Computed values

When Au on Si's site in 4H-SiC (P63mc) (4H polytype, charge 0, spin 3/2, on the hexagonal site of Si, about C3v symmetry, nucleus: Si with 4 C at 1.86 to 1.88 Å, 3.11 Å from the atom with the most spin, mean of 3 alike) is calculated with PBEsol on HSE06 geometries, the net spin on the atom (in its Voronoi cell) is 0.022 electrons.
When Ba on Hf's site next to Nb on Hf's site in monoclinic HfO2 (P21/c) (charge -2, spin 1/2, about C1 symmetry, nucleus: Nb with 7 O at 1.92 to 2.38 Å, part of the defect and with the most spin) is calculated with PBEsol on HSE06 geometries, the net spin on the atom (in its Voronoi cell) is 0.659 electrons.
We ran DD-PBE0 on HSE06 geometries on a N-on-O substitution paired with a Ta-on-Hf substitution in ordered Hf0.5Zr0.5O2 (Pc, #7) (polar orthorhombic phase, Hf and Zr in alternate (001) planes, charge -1, spin 1/2, on the O site with 2 Hf and 2 Zr at a mean 2.19 Å, about C1 symmetry, nucleus: Ta with 1 N at 2.03 Å and 6 O at 2.06 to 2.35 Å, part of the defect and with the most spin) and found that its net spin on the atom (in its Voronoi cell) is 0.634 electrons.
When As on Si's site next to S on Si's site in diamond cubic Si (Fd-3m) (charge 0, spin 1/2, about Cs symmetry, nucleus: Si with 4 Si at 2.36 to 2.37 Å, 5.88 Å from the atom with the most spin, mean of 2 alike) is calculated with r²SCAN on HSE06 geometries (remark: the cell is far too small for this state), the net spin on the atom (in its Voronoi cell) is 0.009 electrons.
When a Se-on-O substitution in monoclinic zirconia (P2_1/c, #14) (charge -1, spin 1/2, on the O site with 3 Zr at a mean 2.09 Å, about C1 symmetry, nucleus: Se with 4 Zr at 2.48 to 2.96 Å and 3 O at 2.68 to 2.79 Å, part of the defect, 2.49 Å from the atom with the most spin) is calculated with DD-PBE0 on HSE06 geometries, the net spin on the atom (in its Voronoi cell) is 0.010 electrons.